Simulation summary

LaPd2GaSb (Pma2, no. 28) (2 + 2 superlattice) was studied in optB88-vdW, where its calculated VBM–CBM gap equals 0.0 eV.

Within rSCAN, ZrNbHfCN2 (P4/mmm) (1 + 1 superlattice) is found to have a DOS within ~0.4 eV of EF of 0.325 states/eV per atom.

Within r2SCAN meta-GGA, CaLaPbSn5 (Pmm2) (1 + 1 superlattice) is found to have a DOS within ~0.4 eV of EF of 0.428 states/eV per atom.

WMoSe2S2 (P-6m2) (2 + 2 superlattice) was studied in WC (remark: doubtful), where its directionally averaged hole effective mass (harmonic mean) equals 0.836 m₀.

Within r2SCAN meta-GGA, HfZrTi2Si2Ge2 (Pm, no. 6) (1 + 1 superlattice) is found to have an average volume per atom of 17 Å^3/atom.

CdZn3SeSTe2 (P3m1) (2 + 2 superlattice) was studied in optB86b-vdW, where its ΔEf equals -0.5 eV/atom.

Within DFT-LDA, a sheet of NiClBr (two layers, turned 180°, Cl over Br) is found to have a maximum local spin moment of 1.333 μ_B and an interlayer binding energy Eb of the two sheets of 0.104 J m-2.

HfTiTaNbN4 (P2/m, no. 10) (1 + 1 superlattice) was studied in SevenNet-0 (machine-learned potential), where its average volume per atom equals 11 Å^3/atom.

CuNi (P4/nmm) (2 + 2 superlattice) was studied in DFT (PBE), where its ρ × λ (directional average) equals 7.414 10⁻¹⁶ Ω m², its bulk resistivity × MFP, basal plane equals 6.697 10⁻¹⁶ Ω m² and its ρ0λ along c equals 9.434 10⁻¹⁶ Ω m².

Within SevenNet-0 (machine-learned potential), Cd2MnNiS4 (P3m1, no. 156) (1 + 1 superlattice) is found to have a second-order elastic constant C44 of 9.07 GPa, a Poisson's ratio (Voigt–Reuss–Hill average) of 0.382, a longitudinal sound speed in the polycrystalline material of 3.949 km/s, a transverse wave speed cT in a polycrystalline solid of 1.726 km/s and an elastic-constant Debye temperature TD of 206.6 K.

Within SevenNet-0 (machine-learned potential), Cu4CoNiSn2 (Amm2, no. 38) (1 + 1 superlattice) is found to have an average volume per atom of 14 Å^3/atom.

Within DFT (PBE), MoWGe2Si2 (P4mm, no. 99) (1 + 1 superlattice) is found to have a ΔEf of -0.2 eV/atom.